Computed values

Calculations on ClPS₅ [P1, triclinic] with r2SCAN+rVV10 yield an n-type DOS effective mass of 2.2 m_0, a 300 K effective density of conduction-band states N_C of 8.4e+19 cm^-3, an energy separation to the next conduction band of 0.59 eV, an effective mass of a hole (m*_h) of 2.1 m_0, a valence band DOS mass of 3.3 m_0 and a valence band effective density of states N_v at 300 K of 1.5e+20 cm^-3.
With r2SCAN, we obtain for BiInNi₂Ti₂ [I4̄2d, tetragonal] an E_f of -0.37 eV atom⁻¹.
Calculations on MgPd₂ [I4/mmm, tetragonal] with r2SCAN yield a 450 nm reflectance of 49 %, a 550 nm reflectance of 54 %, a 633 nm reflectance of 59 % and a 650 nm reflectance of 59 %.
With r2SCAN, we obtain for CaSe₆Y₅ [C2/m, monoclinic] a visible light transmittance of a 10 nm film of 83 %, an energy width ΔE of the hyperbolic window of 0.00 eV and a mean imaginary dielectric constant ε₂ due to interband transitions at wavelengths of 800 to 2500 nm of 9.4.
With r2SCAN, we obtain for SbP2O6 [Cmcm] a visible light transmittance of a 10 nm film of 98 %, an energy width ΔE of the hyperbolic window of 1.33 eV and a mean imaginary dielectric constant ε₂ due to interband transitions at wavelengths of 800 to 2500 nm of 0.01.
With r2SCAN, we obtain for τ-B₆Co₂₁Zr₂ an unscreened Drude plasma energy of 2.76 eV, a total solar absorptance of an opaque surface of 41 %, a visible light transmittance of a 10 nm film of 18 % and a mean imaginary dielectric constant ε₂ due to interband transitions at wavelengths of 800 to 2500 nm of 42.
Calculations on AgF₈K₃Rb₄ [R3̄m, rhombohedral] with r2SCAN yield an average Bader volume per Rb atom of 25.1 Å3, an average Bader volume per K atom of 19.3 Å3, an average Bader volume per Ag atom of 22.3 Å3 and an average Bader volume per F atom of 17.1 Å3.
With r2SCAN, we obtain for AlHf₂Ta [P4/mmm, tetragonal] an interband ε_2 at 3 eV of 22 and an interband ε_2 at 5 eV of 11.
With r2SCAN, we obtain for La2Zn5Ge3 [Ibam] a real dielectric function ε_1(633 nm) of 0.37 and an imaginary part of the dielectric constant at a wavelength of 633 nm of 25.
With r2SCAN, we obtain for HfP₄Y₃ [Cmmm, orthorhombic] a total DOS at the Fermi energy calculated with SOC of 0.20 per eV per atom and a cohesive energy including spin-orbit coupling of 5.73 eV atom⁻¹.
With r2SCAN+rVV10 shifted to the HSE06 gap, we obtain for C2H4AgN5O5 [Cc] a refractive index n along [010] at λ = 589 nm of 1.70, a refractive index at 589 nm nearly normal to the ab plane of 1.71 and a refractive index at 589 nm for light polarized at 8° to a of 1.85.
Calculations on Mg₂Pd₃Ti [P4/mmm, tetragonal] with r2SCAN yield an interband ε_2 at 3 eV of 10 and an interband ε_2 at 5 eV of 7.4.
Calculations on CsTbTe₂ [P6₃/mmc, hexagonal] with r2SCAN+rVV10 yield an n-type DOS effective mass of 1.2 m_0, a 300 K effective density of conduction-band states N_C of 3.2e+19 cm^-3, an energy separation to the next conduction band of 0.19 eV, an effective mass of a hole (m*_h) of 0.64 m_0, a valence band DOS mass of 2.4 m_0 and a valence band effective density of states N_v at 300 K of 9.4e+19 cm^-3.
With r2SCAN+U, we obtain for K₂Co(SeO₄)₂·2H₂O [P1̄, triclinic] an energy above the ground-state hull of 0.0 meV/atom and a ρ of 3.21 g/cm³.
With r2SCAN, we obtain for Au₂Ga₂YZn [P3̄m1, trigonal] a ħω_p of 5.81 eV, an rms electron group velocity at E_F of 7.56 ×10⁵ m/s, a ρ_0 × λ of 11.5 ×10⁻¹⁶ Ω m², a minimum plasma energy ħω_p of 4.88 eV, a maximum plasma energy ħω_p of 6.23 eV and a product of bulk resistivity and mean free path (ρ_0λ) along the optimal axis of 10.2 ×10⁻¹⁶ Ω m².
With r2SCAN+U, we obtain for Mg7NiSi4O16 [P-1] a net magnetization of 0.081 T.